Computed values

formula; case; method; remark; E(0/-1) − EV, with EV of Si₀.₅Ge₀.₅ [eV]
Ge vacancy with added 3 H near the interface of pseudomorphic Si0.5Ge0.5 on Si(001); z = 3.5 Å into Si₀.₅Ge₀.₅, with z = 0 at interface 1; r2SCAN; "one site in one model; the same calculation in HSE06 missed its lab check"; 0.11
near-interfacial silicon vacancy in a SiO₂/Si₀.₅Ge₀.₅ heterostructure ((001) orientation, Si₀.₅Ge₀.₅ strained in plane to match silicon); at a depth of 0.6 Å in amorphous SiO₂ from interface 1, with 1 Ge, 2 O and 1 Si nearest neighbors; TASK; "one site in one model; one charge is only metastable; its rebonding leaves an atom further out short of a bond; not converged with the cell's size; the same calculation in HSE06 missed its lab check"; -0.18